Computed values

Q: What does r2SCAN+U give for Cr2O(PO4) (space group C2/c)?
A: The largest sphere-integrated spin magnetic moment is 3.05 Bohr magnetons, the avg. spin splitting (VBM − 1 eV to VBM) is 0.035 eV, the average spin splitting in the lowest 1 eV of unoccupied states is 0.11 eV and the ΔE (lowest non-altermagnetic order minus lowest altermagnetic order) is 4.3 meV per magnetic atom.

Task: estimate the r2SCAN meta-GGA result for CrTi (space group P21/m).
Answer: largest sphere-integrated spin magnetic moment 2.48 Bohr magnetons

Q: What does r2SCAN+U give for Eu2VMoO6 (space group P-1)?
A: The largest sphere-integrated spin magnetic moment is 6.39 Bohr magnetons.

Task: estimate the r2SCAN meta-GGA result for Ru2Ba5O9Cl2 (space group P63/mmc).
Answer: largest sphere-integrated spin magnetic moment 1.42 Bohr magnetons and ΔE (lowest non-altermagnetic order minus lowest altermagnetic order) -8.7 meV per magnetic atom

Q: What does r2SCAN+U give for RhNiCa2O6 (space group C2/m)?
A: The largest sphere-integrated spin magnetic moment is 1.60 Bohr magnetons.

Q: What does r2SCAN meta-GGA give for Cu3LaBa2O7 (space group P4mm)?
A: The largest sphere-integrated spin magnetic moment is 0.61 Bohr magnetons.

Q: What does r2SCAN meta-GGA give for TiScSe3 (space group C2/m)?
A: The largest sphere-integrated spin magnetic moment is 0.72 Bohr magnetons.

Task: estimate the r2SCAN+U result for TcMnO4Cl (space group C2/m).
Answer: largest sphere-integrated spin magnetic moment 4.20 Bohr magnetons

Q: What does r2SCAN meta-GGA give for Ru3Co3MgP4 (space group P-6m2)?
A: The largest sphere-integrated spin magnetic moment is 0.63 Bohr magnetons.

Q: What does r2SCAN+U give for CaTi3B4O12 (space group C2)?
A: The largest sphere-integrated spin magnetic moment is 0.70 Bohr magnetons.

Task: estimate the r2SCAN meta-GGA result for MoGdO4Cl (space group C2/m).
Answer: largest sphere-integrated spin magnetic moment 6.88 Bohr magnetons

Q: What does r2SCAN meta-GGA give for VBe12 (space group I4/mmm)?
A: The largest sphere-integrated spin magnetic moment is 0.81 Bohr magnetons.

Task: estimate the r2SCAN meta-GGA result for In4Co2La3 (space group P-6).
Answer: largest sphere-integrated spin magnetic moment 1.81 Bohr magnetons

Task: estimate the r2SCAN meta-GGA result for Y2MgCo2 (space group Immm).
Answer: largest sphere-integrated spin magnetic moment 1.29 Bohr magnetons

Task: estimate the r2SCAN meta-GGA result for Cs4IrO4 (space group C2/m).
Answer: largest sphere-integrated spin magnetic moment 1.17 Bohr magnetons

Q: What does r2SCAN+U+rVV10 give for SnMnTlBr5 (space group C2/c)?
A: The largest sphere-integrated spin magnetic moment is 4.42 Bohr magnetons.